First-principles data

| compound | space group | method | remark | formation energy [eV/atom] |
|---|---|---|---|---|
| Ca₅Ba₄Se₃Te₆ | C2 | HSE06 | - | -1.98 |
| TaSe₄ | P4/mcc | PBEsol | - | -0.55 |
| Sb₂SnSe₅ | P1 | rev-vdW-DF2 | - | -0.17 |
| Ga₃InPd₁₈Ta₂ | I4/mmm | PBEsol | - | -0.52 |
| TbLiSe₂ | R-3m | r2SCAN | doubtful: it includes the strain energy of another functional's geometry | -1.99 |
| ilmenite SnCdO₃ | - | PBEsol | - | -1.52 |
| Ni₃TiSi₈ | R-3m | MACE-MPA-0 (machine-learned potential) | - | -0.34 |
| YLiS₂ | I4₁/amd | r2SCAN | - | -2.15 |
| RhSc₃ | Pnma | HSE06 | doubtful: it includes the strain energy of another functional's geometry | -0.67 |
| Mg2ZnO3 | P4/nmm | SevenNet-l3i5 (machine-learned potential) | - | -2.23 |
| Pd4Co3NiGe4 | I-42m | PBEsol | - | -0.40 |
| Ga₂In₃PSb₄ | R3m | MACE-MPA-0 (machine-learned potential) | - | -0.10 |
| Al₂Ti₇HfN₆ | P3m1 | MACE-MPA-0 (machine-learned potential) | - | -1.48 |
| Sc₄SbTe₃ | I4/mmm | PBEsol | - | -1.14 |
| NbZr₃Te₈ | R-3m | rVV10 | - | -0.69 |
| NiY₂Ge₃ | P6/mmm | PBEsol | - | -0.82 |